Calculations on neutral magnesium on the germanium site in Ge1 Mg1 Yb1 (Pnma) (24-site supercell) with hybrid DFT (HSE06) yield a density of states N(E) averaged over approximately EF ± 0.4 eV of 0.259 states/eV per atom.
With DFT (r2SCAN), we obtain for lanthanum at the barium position in Ba2 Hf2 O7 Sr1 (I4/mmm) (1 in every 4 substituted) a substitution energy E_sub of 0.95 eV.